{"formula": "amorphous HfO2 bearing 6.7 OH groups per square nanometer", "case": "surface Hf atom (bonded to 6 O, and to O of the adsorbate; 3.3 Å below the adsorbate-free surface's top heavy atom; one of 2 alike) beside intact adsorbed Ti(OMe)4, at a coverage of 0.84/nm²", "xc": "PBEsol ΔSCF on r2SCAN+rVV10 geometries", "remark": "its lab check passed, but had no case like this; one small patch, and a learned potential made the glass; a bond of the surface opens; less sure for a transition metal in a compound", "Hf 4f7/2 relative binding energy (substrate line set to zero) [eV]": -0.04}